{"formula": "Mo at the coincidence-site interface joining W(001) to TiN(001)", "case": "1 solute per 0.80 nm², 8:9 surface unit cell match, twist angle 45°, TiN strain -0.2% and -0.2%", "xc": "RPBE", "remark": "the same calculation in r2SCAN missed its lab check; an idealized interface, with no sites tried inside the TiN", "Rice-Wang strengthening energy per solute atom (positive = strengthening, negative = embrittling), solute remaining on the W surface [eV]": -0.29}
{"formula": "4H-carborundum", "sg": "P63mc", "case": "(F_C + F_i) complex, quasi-cubic C site, spin moment 0 μB in charge state +2 and 1 μB in charge state +1", "xc": "r²SCAN", "remark": "such values missed their lab check", "reorganization energy in charge state +2, from the optimized geometry of charge state +1 [eV]": 0.16, "dimensionless Huang–Rhys coupling constant S for the defect relaxing in charge state +2 from its charge +1 geometry": 2.2, "effective phonon frequency ħΩ for charge state +2 in the +2/+1 configuration coordinate diagram [meV]": 53, "reorganization energy in charge state +1, from the optimized geometry of charge state +2 [eV]": 0.16, "dimensionless Huang–Rhys coupling constant S for the defect relaxing in charge state +1 from its charge +2 geometry": 2.1, "effective phonon frequency ħΩ for charge state +1 in the +2/+1 configuration coordinate diagram [meV]": 51}
{"formula": "amorphous Ru48Si12N40", "case": "melt-quenched", "xc": "r²SCAN on PBEsol geometries", "remark": "some light atoms bonded to each other; not fully relaxed; a learned potential made the glass", "DOS at the Fermi level [states/(eV atom)]": 0.52}
{"formula": "C_i near the interface of nitrided SiO2 with polar-face 4H-SiC", "case": "5.9 Å into the 4H-SiC from interface 1, the Si face, (0001), of 4H-SiC against nitrided SiO2, bonded to 1 C + 2 Si at charge +2, bonded to 1 C + 3 Si at charge -2", "xc": "r²SCAN", "remark": "one site in one model; the same calculation in HSE06 missed its lab check", "effective U for charge state +1 [eV]": 0.63}
{"formula": "Si(CH3)3(N(C(CH3)(NCH3))(CH3))* dissociation to Me-amd* and Si(CH3)3* on a cobalt (0001) surface", "case": "Me-amd: N,N'-dimethylacetamidinate", "xc": "harmonic transition-state theory on rev-vdW-DF2", "remark": "this method missed its lab check on barriers", "lg(k_fwd/s⁻¹) at 200 °C": 3.1, "lg(k_fwd/s⁻¹) at 300 °C": 4.7, "lg(k_fwd/s⁻¹) at 400 °C": 5.9, "log10(k_rev/s⁻¹) at 300 °C, per site at unit coverages": -2.8, "log₁₀ of the surface reaction probability per collision from the gas phase at 300 °C": -4.5}
{"formula": "initially clean, siloxane-terminated α-quartz SiO2(0001) surface after adsorption of 3.5 HCl molecules per nm²", "case": "1.44 nm^2 surface supercell", "xc": "r²SCAN+rVV10", "remark": "a rebuilt layer, which a real surface needn't reach", "number of severed backbonds in the slab cell": 20}
{"formula": "OH/H-terminated AlN(10-10) (one OH per surface Al, one H per surface N)", "case": "etch step *Al + *OH + HCl(g) + H2O(g) → *Al-Cl + H2O(g) + H2O(g) (HCl turning OH into H2O, with H2O as the proton's relay), supercell cross-section 0.93 nm²", "xc": "rev-vdW-DF2//r²SCAN+rVV10", "remark": "not checked against measurements; the surface is metastable, as it has a lower form", "simultaneous adsorption energy of both reactant molecules (below zero when bound) [eV]": -0.96, "relative energy of the separated products (separated reactants = 0) [eV]": -0.17, "final-state energy relative to the separated reactants (products still adsorbed) [eV]": -1.10, "energy cost of releasing both volatile products from the surface into the gas phase [eV]": 0.93}
{"formula": "reaction Zr(N(CH3)2)3* → Zr(N(CH3)2)2* + N(CH3)2* on Al-terminated D023-ZrAl3(110)", "xc": "RPBE//rev-vdW-DF2", "remark": "this method puts whole depositions too far uphill", "ΔE_rxn (species adsorbed separately) [eV]": -0.57}
{"formula": "gaseous MoF2(NH2)", "case": "name: amidodifluoromolybdenum", "xc": "G0W0@ωB97X-D3(BJ)//ωB97X-D3(BJ)", "remark": "not checked against measurements", "EB of occupied level 7 (numbered from the HOMO, degenerate levels grouped) [eV]": 14.7, "EB of occupied level 8 (numbered from the HOMO, degenerate levels grouped) [eV]": 15.1, "EB of occupied level 9 (numbered from the HOMO, degenerate levels grouped) [eV]": 15.3, "EB of occupied level 10 (numbered from the HOMO, degenerate levels grouped) [eV]": 15.6, "EB of occupied level 11 (numbered from the HOMO, degenerate levels grouped) [eV]": 17.3, "EB of occupied level 12 (numbered from the HOMO, degenerate levels grouped) [eV]": 26.9}
{"formula": "α-gallium mononitride", "case": "(As_N + Cd_Ga) complex, charge 0, spin 1/2, about Cs symmetry, nucleus: N with 4 Ga at 1.94 to 1.96 Å, 3.2 Å from the atom with the most spin, mean of 2 alike", "xc": "HSE06", "p-orbital spin population in the atom's PAW sphere [electrons]": 0.032}
{"formula": "amorphous 3:2:1 indium-gallium-zinc oxide", "case": "O atom (bonded to 1 In, 1 Ga and 1 Zn; 3.55 Å from the defect) at interstitial H (charge -1; as a hydroxyl; nearest metals Ga at 2.3 Å, Ga at 2.6 Å, Zn at 2.6 Å, Ga at 2.7 Å and In at 2.9 Å)", "xc": "r²SCAN", "remark": "not checked against measurements; a learned potential made the glass; it may ionize in a larger cell; metals trap two of the electrons, and in HSE06 such forms are almost never as stable as charge +1; without the cell's charged background, about 0.2 eV higher per unit of positive charge; with the core hole its sign may differ", "initial-state contribution to the O 1s binding energy shift from the average over O atoms in the defect-free film [eV]": 0.59, "initial-state O 1s core-level binding energy shift relative to the same atom in the defect-free structure [eV]": 0.11}
{"formula": "O-vacancy defect near the SiO2/Si0.5Ge0.5(001) interface, Si0.5Ge0.5 strain-free", "case": "at a depth of 0.0 Å in amorphous SiO2 from interface 1, 2-fold coordinated by Si", "xc": "HSE06", "remark": "one site in one model; one charge is only metastable; this method missed its lab check", "vertical charge transition level above the Si0.5Ge0.5 VBM (charge -2 → -1) [eV]": 0.74, "ionic relaxation energy in charge state -1 after a vertical transition from charge state -2 [eV]": 0.44, "1D configuration coordinate offset ΔQ, charge states -1/-2 [amu^½ Å]": 2.5}
{"formula": "β-gallia", "sg": "C2/m", "case": "(Mg_Ga + S_O) complex, charge 0, spin 1/2, on the O site with 3 Ga at a mean 1.91 Å and the Ga site with 6 O at a mean 2.00 Å, about C1 symmetry, nucleus: Ga with 6 O at 1.92 to 2.07 Å, 3.19 Å from the atom with the most spin", "xc": "HSE06", "remark": "this charge is never the stable one", "⁶⁹Ga quadrupolar coupling constant CQ [MHz]": 9.97, "ηQ": 0.38, "spin density integrated over the atom's Voronoi cell [electrons]": -0.003, "s-projected spin magnetization within the atom's PAW sphere [electrons]": -0.001, "p-orbital spin population in the atom's PAW sphere [electrons]": -0.002}
{"formula": "Pca2₁ Hf0.5Zr0.5O2 with Y on 9.38% and V on 9.38% of the cation sites", "case": "no applied stress, one quasirandom Hf13Zr13Y3V3O64 supercell, lowest-energy route found for polarity inversion of 32 f.u., path unconstrained", "xc": "r²SCAN+rVV10", "remark": "the polar phase is strongly distorted", "volume per cation site (TS) [Å³]": 34.13, "calculated band gap (at the transition state) [eV]": 2.36}
{"formula": "A-type lanthanum(III) oxide", "case": "(Hf_La + Va_La) complex, charge -1, spin 1/2, about C1 symmetry, nucleus: Hf with 6 O at 2.07 to 2.15 Å, part of the defect, 3.37 Å from the atom with the most spin", "xc": "PBEsol on HSE06 geometries", "remark": "this charge is never the stable one; not fully relaxed", "spin density integrated over the atom's Voronoi cell [electrons]": -0.004}
{"formula": "α-germanium(II) selenide", "case": "point defect In_Ge", "xc": "DD-RSH-CAM", "remark": "may be too deep; a charge may not be stable; a less sure level; this method missed its lab check", "transition level ε(+/0) measured from the VBM [eV]": 0.34}